First-principles data

r2SCAN+rVV10 predicts that wurtzite GaN with 4.17% B on the cation sublattice ((0001) film, equibiaxial strain 0%, one SQS realization (Ga46B2N48), single polarization domain) has an e33^clamped-ion of -0.86 C m⁻², an internal-strain part of the piezoelectric stress constant e33 of 1.60 C m⁻² and an unrelaxed-ion elastic constant C33 of 479 GPa.
r2SCAN+rVV10 gives wurtzite-type AlN with zinc substituted on 4.17% and titanium on 4.17% of the cation sites (fully relaxed, single Al44Zn2Ti2N48 SQS, single domain) an e33^clamped-ion of -0.51 C m⁻², an internal-strain part of the piezoelectric stress constant e33 of 2.05 C m⁻² and an unrelaxed-ion elastic constant C33 of 461 GPa.
r2SCAN+rVV10 gives wurtzite Al0.75Sc0.25N with Hf on 6.25% of the cation sites and compensating vacancies on 2.08% of the cation sites ((0001) film at -3% biaxial strain, one quasi-random Al32Sc12Hf3N48 cell, single domain) an e33^clamped-ion of -0.61 C m⁻², an internal-strain part of the piezoelectric stress constant e33 of 2.48 C m⁻² and an unrelaxed-ion elastic constant C33 of 423 GPa.
r2SCAN+rVV10 predicts that wurtzite BeO with Zn on 8.33% of the cation sites (stress-free, one quasi-random Be44Zn4O48 cell, single domain) has an e33^clamped-ion of -0.59 C m⁻², an internal-strain part of the piezoelectric stress constant e33 of 1.00 C m⁻² and an unrelaxed-ion elastic constant C33 of 500 GPa.